Simulation summary

compound, case, theory, remark, work function Φ of the adsorbate/substrate system [eV]
clean W(110), "intact adsorbed Si(OEt)4, at a coverage of 0.88/nm²", r2SCAN on r2SCAN+rVV10 geometries, "partly dissociated, with a bond stretched by over 18%; at best metastable, as a reacted form is lower", 3.32
bare Mo(110), "reacted SiH3(NEt2) (split into C4H11NSi (on Mo) and 2 × H (on Mo)), coverage 0.89 per nm²", r2SCAN on r2SCAN+rVV10 geometries, other products may be lower, 3.68
clean C54-TiSi2(001), "reacted CF2 (split into CF (on Si and Ti) and F (on Ti)), at a coverage of 0.64/nm²", r2SCAN on r2SCAN+rVV10 geometries, "the thin slab distorts; the surface is metastable, as it has a lower form; other products may be lower", 4.23
"clean, distorted cubic TaN(100) surface", "reacted PCl3 (split into P (on N and Ta) and 3 × Cl (on Ta)), at a coverage of 0.65/nm²", r2SCAN on r2SCAN+rVV10 geometries, "the thin slab distorts; the surface is metastable, as it has a lower form; other products may be lower", 4.61